Calculated properties

compound & symmetry & method & result \\
\hline
SrMg$_{5}$Se$_{2}$S$_{4}$ & C2, monoclinic & hybrid DFT (HSE06) & volume 20 Å³ per atom \\
Cd$_{2}$Sn$_{2}$PSb$_{3}$ & C2, monoclinic & DFT (LDA) & K$_{0}$ 50 GPa \\